| crystal | system | functional | remark | result |
|---|---|---|---|---|
| the gas-phase dissociative ionization e⁻ + TaCl(OH) → TaCl + OH⁺ + 2 e⁻ | - | PBE0-D3(BJ)//ωB97X-D3(BJ) | not checked against measurements; includes a large, rough spin-orbit shift; a ground state's spin is unsure | thermochemical threshold at 0 K 18.66 eV |
| amorphous InGaZnO₄ (a-InGaZnO₄) | Zn atom (bonded to 4 O; 2.23 Å from the defect) at interstitial H (charge -1; as a hydroxyl; nearest metals Zn at 2.2 Å, Ga at 2.2 Å, Ga at 2.6 Å, Zn at 2.8 Å and In at 3.1 Å) | LAK on r2SCAN geometries | such values missed their lab check; a learned potential made the glass; metals trap two of the electrons, and in HSE06 such forms are almost never as stable as charge +1; includes a lasting rearrangement of the glass | nuclear quadrupole coupling constant C_Q of ⁶⁷Zn 18.5 MHz |
| Si-I | Moᵢ, charge +1, spin 1/2, about C3v symmetry, nucleus: Si with 4 Si at 2.34 to 2.35 Å, 4.83 Å from the atom with the most spin | PBEsol on HSE06 geometries | sensitive to the k-mesh | spin-up minus spin-down electron count in the atom's Voronoi cell 0.027 electrons |
| gas-phase oxidative addition RhCp(CO) + Si2H6 → Rh(SiH3)2Cp(CO) | - | PW6B95-D3(BJ)//ωB97X-D3(BJ) | the same calculation in ωB97M-V missed its lab check on transition metals' reaction enthalpies | ΔH_rxn at 298 K -251.9 kJ/mol |
| bare monoclinic HfO2(001) | ordered monolayer of the phosphonic acid C11H25O4P (R-PO(OH)2 → RPO3H* + H*, R = 11-hydroxyundecyl, H* on a surface anion), 2.53 molecules per nm², 2 per cell | rev-vdW-DF2 | this kind of calculation missed its lab check; such changes were mostly too negative; protons moved, so the layer isn't quite the equation's product; includes a rearrangement of the surface | WF shift vs. uncoated substrate (flat-band vacuum-level step) -1.48 eV |
| [Ti(NO₂)(OH)₃(H₂O)] in water | octahedral, singlet, ligand bound by 2 O; ligand, in any protonation state: nitrite | ωB97M-V/SMD//B3LYP-D4 with 12 explicit outer waters | - | net IAO charge on the outer-sphere waters 0.24 e |
| Ti on Hf's site in a stack of monoclinic HfO2(010) between TiN(001) electrodes | 3.3 Å from the electrode's outer plane at interface 1, in the monoclinic HfO2, at a site bonded to 7 O, 9.4×10¹³ per cm² | r²SCAN | one site in one model; includes another atom's leaving its site; includes a wider rearrangement of the stack; not checked against measurements | formation energy at the electrode's Fermi level (against hcp Ti and hcp Hf) 1.05 eV |
| methyl-functionalized amorphous SiO₂ (model of SiOCH) with 2.8 Si-CH₃/nm² and 1.4 OH/nm² | reaction O-H* + HBpin → O-B(pin)* + H2 (HBpin = pinacolborane), supercell area 1.45 nm², p_gas = 10 Pa | transition-state theory on ωB97M-V//r2SCAN+rVV10 | r2SCAN+rVV10 missed its lab check on sticking probabilities; one patch of a glass that a learned potential made; the slab may have a lower form | Arrhenius activation energy for reaction from the adsorbed state (250 °C) 1.73 eV; log k (base 10, k in s⁻¹) for the surface reaction from the adsorbed state at 250 °C -4.3; lg(k_rev/s⁻¹), T = 250 °C -13.1; decadic logarithm of the reaction probability per incident molecule at 250 °C -14.7 |
| Zn + Tl system (two neutral atoms in free space) | lowest state found, E(AB) − E(A) − E(B) | scalar-relativistic PBE0 | not checked against measurements | V(r = 0.35 Å) 8459.0 eV; V(r = 0.4 Å) 5802.5 eV; V(r = 0.45 Å) 4105.4 eV; V(r = 0.5 Å) 2948.0 eV; V(r = 0.6 Å) 1552.7 eV; V(r = 0.7 Å) 869.3 eV |
| F-terminated m-ZrO₂(1̄11) (18.0 F nm⁻²) | reaction ZrH* + F* + H2(g) → ZrH2* + HF(g) at a top Zr atom (originally bonded to already come out onto the surface, 6.4 Å from its site, and has 6 F), 1.33 nm² cell of a rebuilt version of the surface | HSE06-D3(BJ)//r2SCAN+rVV10 | not checked against measurements; includes a rearrangement of the surface; the surface has many rebuilt forms, and lower ones may exist; the surface is metastable, as it has a lower form | ligand uptake energy (negative = exothermic) 1.60 eV |
| beta-Si₃N₄ | C_Si-C_Si, charge state +1, Cs symmetry | HSE06 at r2SCAN's lattice | - | average distance to 3 neighbouring N atoms from the defect C whose closest N is nearer 1.390 Å; carbon–nitrogen bond length (4th smallest at the defect center) 1.461 Å |
| Rh_6 cluster on the clean TaC(100) surface | most stable three-dimensional or standing geometry | r2SCAN+rVV10 | - | shortest Rh-Rh internuclear distance in the cluster 2.54 Å; minimum distance to surface C atoms 1.92 Å; Bader net charge on the supported cluster (positive = electron-deficient) -1.73 e; Σm_Hirshfeld over the cluster atoms (spin only) 0.0 Bohr magnetons; E_adh (vs. isolated cluster at its as-adsorbed geometry, positive if bound) 18.09 eV |